Calculated properties

With rev-vdW-DF2, we obtain for the reaction CHCHCCHCHC* → CCHCHC* + C2H2* on W(110) a C-C distance in the transition state (breaking bond) of 1.84 Å, a magnitude of the transition state's imaginary frequency (rigid slab) of 280 cm-1, a net Bader charge on the adsorbate in the transition state of -2.86 e and a zero-point correction to the forward barrier of -0.03 eV.

Calculations on the reaction CCN* → CN* + C* on Si-terminated C54-TiSi2(111) with rev-vdW-DF2 yield a C-C distance in the transition state (breaking bond) of 2.38 Å, a magnitude of the transition state's imaginary frequency (rigid slab) of 182 cm-1, a net Bader charge on the adsorbate in the transition state of -4.03 e and a zero-point correction to the forward barrier of -0.05 eV.

With rev-vdW-DF2, we obtain for CCHCCO* dissociation into CCHC* and CO* on Ru(10-11) a C-C distance in the transition state (breaking bond) of 1.78 Å, a magnitude of the transition state's imaginary frequency (rigid slab) of 374 cm-1, a net Bader charge on the adsorbate in the transition state of -1.12 e and a zero-point correction to the forward barrier of -0.05 eV.

With rev-vdW-DF2, we obtain for the reaction C2H4* → 2 CH2* on Si-terminated hexagonal MoSi2(10-11) (remark: a much lower path may exist) a C-C distance in the transition state (breaking bond) of 2.05 Å, a magnitude of the transition state's imaginary frequency (rigid slab) of 430 cm-1, a net Bader charge on the adsorbate in the transition state of -1.39 e and a zero-point correction to the forward barrier of -0.08 eV.

Calculations on the reaction chain-C6* → CCCCC* + C* on Al/Rh-terminated RhAl(110) (chain-C6: a chain of bare carbon atoms) with rev-vdW-DF2 yield a C-C distance in the transition state (breaking bond) of 2.18 Å, a magnitude of the transition state's imaginary frequency (rigid slab) of 316 cm-1, a net Bader charge on the adsorbate in the transition state of -2.60 e and a zero-point correction to the forward barrier of -0.06 eV.

With rev-vdW-DF2, we obtain for cyclo[CCCHCHCH]* → CHCHCHCC* on Si-terminated PtSi(011) (b < a < c) a C-C distance in the transition state (breaking bond) of 2.65 Å, a magnitude of the transition state's imaginary frequency (rigid slab) of 210 cm-1, a net Bader charge on the adsorbate in the transition state of -1.49 e and a zero-point correction to the forward barrier of -0.09 eV.

Calculations on CHC* → CH* + C* on Al-terminated RuAl(100) with rev-vdW-DF2 yield a C-C distance in the transition state (breaking bond) of 2.32 Å, a magnitude of the transition state's imaginary frequency (rigid slab) of 171 cm-1, a net Bader charge on the adsorbate in the transition state of -3.30 e and a zero-point correction to the forward barrier of -0.07 eV.

Calculations on the dissociation of adsorbed CCCC to adsorbed CCC and C on the Al termination of γ-TiAl(110) with rev-vdW-DF2 (remark: the surface itself rearranges) yield a C-C distance in the transition state (breaking bond) of 1.97 Å, a magnitude of the transition state's imaginary frequency (rigid slab) of 145 cm-1, a net Bader charge on the adsorbate in the transition state of -5.63 e and a zero-point correction to the forward barrier of -0.07 eV.

With rev-vdW-DF2, we obtain for CH2CO* dissociation into CH2* and CO* on Mo(111) a C-C distance in the transition state (breaking bond) of 1.93 Å, a magnitude of the transition state's imaginary frequency (rigid slab) of 289 cm-1, a net Bader charge on the adsorbate in the transition state of -1.49 e and a zero-point correction to the forward barrier of -0.10 eV.

With rev-vdW-DF2, we obtain for *C2H5 → *CH3 + *CH2 on the Al-terminated (110) facet of Al3Ti a C-C distance in the transition state (breaking bond) of 2.20 Å, a magnitude of the transition state's imaginary frequency (rigid slab) of 484 cm-1, a net Bader charge on the adsorbate in the transition state of -1.35 e and a zero-point correction to the forward barrier of -0.14 eV.

Calculations on the dissociation of adsorbed CH3NC(CH2)NCH3 into adsorbed CH3NCNCH3 and CH2 on the Si-terminated CoSi2(111) surface precovered with 16.1 silicon atoms per nm² (lateral cell area: 1.12 nm²) with rev-vdW-DF2 (remark: the barrier may be too high, as the path starts above the reactants' lowest state; the surface itself rearranges) yield a C-C distance in the transition state (breaking bond) of 2.54 Å, a magnitude of the transition state's imaginary frequency (rigid slab) of 123 cm-1, a net Bader charge on the adsorbate in the transition state of -2.66 e and a zero-point correction to the forward barrier of -0.12 eV.

With rev-vdW-DF2, we obtain for the reaction CHCHO* → HCO* + CH* on Ir(211) a C-C distance in the transition state (breaking bond) of 1.79 Å, a magnitude of the transition state's imaginary frequency (rigid slab) of 506 cm-1, a net Bader charge on the adsorbate in the transition state of -0.60 e and a zero-point correction to the forward barrier of -0.09 eV.

With rev-vdW-DF2, we obtain for CHCO* dissociation into CH* and CO* on Pt(111) a C-C distance in the transition state (breaking bond) of 1.87 Å, a magnitude of the transition state's imaginary frequency (rigid slab) of 525 cm-1, a net Bader charge on the adsorbate in the transition state of -0.17 e and a zero-point correction to the forward barrier of -0.07 eV.

Calculations on the breakup of a C6 chain into 2 CCC units (all species adsorbed) on the (111) face of rhodium (chain-C6: a chain of bare carbon atoms) with rev-vdW-DF2 (remark: the surface itself rearranges) yield a C-C distance in the transition state (breaking bond) of 2.05 Å, a magnitude of the transition state's imaginary frequency (rigid slab) of 408 cm-1, a net Bader charge on the adsorbate in the transition state of -1.24 e and a zero-point correction to the forward barrier of -0.05 eV.

Calculations on the surface reaction CCHCHCC_ads → CHCHCC_ads + C_ads at the Al/Co-terminated (110) surface of CoAl with rev-vdW-DF2 yield a C-C distance in the transition state (breaking bond) of 1.96 Å, a magnitude of the transition state's imaginary frequency (rigid slab) of 353 cm-1, a net Bader charge on the adsorbate in the transition state of -2.50 e and a zero-point correction to the forward barrier of -0.05 eV.

With rev-vdW-DF2, we obtain for C2* → 2 C* on the Co/Si-terminated CoSi(100) surface (remark: the surface itself rearranges) a C-C distance in the transition state (breaking bond) of 2.12 Å, a magnitude of the transition state's imaginary frequency (rigid slab) of 226 cm-1, a net Bader charge on the adsorbate in the transition state of -2.74 e and a zero-point correction to the forward barrier of -0.05 eV.